Calculated properties

HSE06 on r2SCAN geometries predicts that the O atom (of those within 4 Å) whose 1s level changes most at an O vacancy holding two H (charge 0) in a-InGaZnO4 at a low density of 4.75 g/cm³ (remark: such values missed their lab check; a learned potential made the glass; some sites include a lasting rearrangement of the glass) has a mean absolute nuclear quadrupole coupling constant C_Q of oxygen-17 across 10 sites of 4.43 MHz, a lower end of the range of ¹⁷O C_Q magnitudes across 10 sites of 2.41 MHz, a maximum absolute nuclear quadrupole coupling constant C_Q of oxygen-17 among 10 sites of 5.63 MHz and a spread (1 s.d.) in the absolute value of the nuclear quadrupole coupling constant C_Q of ¹⁷O among 10 sites of 1.17 MHz.

LAK on r2SCAN geometries gives a hydroxyl's O at interstitial H (charge +1) in amorphous In-Zn mixed oxide with a molar In-to-Zn ratio of 1:1 (remark: such values missed their lab check; a learned potential made the glass; some sites aren't minima in HSE06; some sites include a lasting rearrangement of the glass) an average absolute ¹⁷O quadrupole coupling constant C_Q for the 6 sites where O is bonded to 1 In and 2 Zn of 5.55 MHz and a mean abs(C_Q) of ¹⁷O over 4 sites coordinated by 3 Zn of 4.36 MHz.